orthorhombic Co7Ag [Fmm2, orthorhombic] by EAM (force field) (remark: without LO-TO splitting) => highest Γ-point phonon frequency 306 cm^-1
rhombohedral AuGaSTe [R3m, rhombohedral], cell parameters taken from InGaSTe by TM => density of states within about 0.2 eV of the Fermi energy 0.484 states/eV per atom, mean carrier speed at the Fermi energy 4.483 10⁵ m/s
monoclinic HfSnPt2S8 [C2/c, monoclinic] by DFT (PBEsol) (remark: doubtful) => hole effective mass (harmonic mean over directions) 0.954 m₀
Ta3Pt2 [I4/mmm] by EAM (force field) (remark: doubtful: it relaxed to a cell whose proportions differ from the given one's by over 8%) => lowest zone-center optical phonon frequency (negative if imaginary) 77.98 cm^-1
trigonal Ni2Ag2In5Bi [P3m1, trigonal] by optB88-vdW => density of states within about 0.2 eV of the Fermi energy 0.483 states/eV per atom
Zr2Al2C3 [C2/m] by LAK => density of states within about 0.2 eV of the Fermi energy 0.284 states/eV per atom
MnSnS4 [P2/m], spins alternating (001) planes by rev-vdW-DF2 => net spin moment 0.00 μB per atom
Sn2ZrO4 [P42/mbc] by HSE06 hybrid DFT => density 5.332 g/cc, mean nearest-neighbour distance 2.109 angstrom, lattice constant a 8.794 angstrom, c-axis length 6.325 angstrom, ⟨d_NN⟩ (Zr site, 6-fold coordination) 2.101 angstrom
orthorhombic Ti6NbAl5 [Cmmm, orthorhombic] by HSE06 hybrid DFT => density of states within about 0.4 eV of the Fermi energy 0.534 states/eV per atom
trigonal ordered HgS0.125Se0.875 [P3m1, trigonal] by PBE0 (remark: doubtful: the k-mesh, or the interpolation on it, may be too coarse) => calculated E_g 0.37 eV
trigonal La3TiAl2O9 [P-3m1, trigonal], 6 GPa by r2SCAN meta-GGA => ΔV/V -2.678 %
tetragonal Sr4OSe3 [P4/mmm, tetragonal] by r2SCAN meta-GGA => hole effective mass (harmonic mean over directions) 0.534 m₀
tetragonal ordered Cd0.2Mg0.8S0.4Se0.6 [I-4m2, tetragonal] by r2SCAN meta-GGA => elastic constant C33 65.19 GPa, elastic constant C44 26.84 GPa, Poisson's ratio ν_H in the Hill approximation 0.349, speed of sound (longitudinal, polycrystalline) 4.843 km/s, transverse sound velocity v_t of the polycrystalline aggregate 2.331 km/s, Debye characteristic temperature from elastic data 266.2 K
orthorhombic SrLi2Ni [Cmcm, orthorhombic] by PET-OMat-S (machine-learned potential) => lowest zone-center optical phonon frequency (negative if imaginary) 63.03 cm^-1
tetragonal Sn3SeTe2 [I4/mmm, tetragonal], 2 GPa by r2SCAN meta-GGA => lattice constant a 4.373 angstrom, c-axis length 18.51 angstrom, density 6.479 g/cc, mean nearest-neighbour distance 3.028 angstrom, shortest Sn–X distance (X in the first shell) 2.962 angstrom, distance from Sn to its farthest first-shell neighbor 3.171 angstrom
orthorhombic In5N2Sb3 [Imm2, orthorhombic] by r2SCAN meta-GGA => average volume per atom 23.6 A^3/atom